Formula & Space group & Case & Functional & Remark & Result \\
\hline
TaGeSb(100) surface & P4/nmm & t_film = 11.1 Å & r²SCAN & - & density of states within about 0.2 eV of the Fermi energy 0.525 states/eV per atom \\
Ge2Te3 & P-31m & 2D sheet, N = 2 layers & r²SCAN+SOC & doubtful & density of states within about 0.2 eV of the Fermi energy 0.353 states/eV per atom \\
FePt2Ni & - & thin film exposing the (100) face, t ≈ 9 Å, outermost Fe atoms replaced with Ru & PBEsol & - & density of states within about 0.2 eV of the Fermi energy 1.397 states/eV per atom; electron spin polarization in an energy window around E_F -20.75 %; maximum spin magnetic moment on a single atom 3.044 μ_B \\
Fe3PtNi2 & - & thin film exposing the (110) face, ~7 Å thick, indexed on the ordered crystal's axes, outermost Fe replaced by Mn & HISS & - & density of states within about 0.2 eV of the Fermi energy 0.295 states/eV per atom; electron spin polarization in an energy window around E_F -17.33 %; maximum spin magnetic moment on a single atom 4.377 μ_B \\
InAl8(001) surface & I4/mmm & t_film = 4.0 Å & r²SCAN+SOC & doubtful & density of states within about 0.2 eV of the Fermi energy 0.467 states/eV per atom \\
Nb2WMo & Fm-3m & (110) surface, 4.5 Å film & LDA & - & density of states within about 0.2 eV of the Fermi energy 1.491 states/eV per atom \\
SrNi2Si & Pmmn & - & SG4 & - & density of states within about 0.2 eV of the Fermi energy 0.409 states/eV per atom \\
Ba3Sr2Pt(100) surface & Immm & t_film = 8.8 Å & r²SCAN & - & density of states within about 0.2 eV of the Fermi energy 0.942 states/eV per atom \\
Sr2Ga2Al & C2/m & - & PBEsol & - & density of states within about 0.2 eV of the Fermi energy 0.555 states/eV per atom \\
TaNbMo2(010) surface & Cmm2 & t_film = 9.2 Å & PBEsol & - & density of states within about 0.2 eV of the Fermi energy 0.862 states/eV per atom \\
LaRhSn2(100) surface & Cmcm & t_film = 9.0 Å & HSE12s & - & density of states within about 0.2 eV of the Fermi energy 0.577 states/eV per atom \\
Ni2Si(111) surface & Fm-3m & t_film = 9.1 Å & vdW-DF3-opt1 & - & density of states within about 0.2 eV of the Fermi energy 0.522 states/eV per atom \\
CaPt2Ga2 & P4/nmm & (100) surface, 8.2 Å film & PBEsol & - & density of states within about 0.2 eV of the Fermi energy 0.458 states/eV per atom \\
Pd2Sn4Sb(10-11) surface & R-3m & t_film = 7.7 Å & HSE06 & - & density of states within about 0.2 eV of the Fermi energy 0.432 states/eV per atom \\
NbSiSe & P4/nmm & 2D sheet, N = 2 layers & rVV10 & - & density of states within about 0.2 eV of the Fermi energy 0.442 states/eV per atom \\
Mo & - & thin film exposing the (001) face, slab thickness of about 8 Å & PBEsol & - & density of states within about 0.2 eV of the Fermi energy 0.895 states/eV per atom \\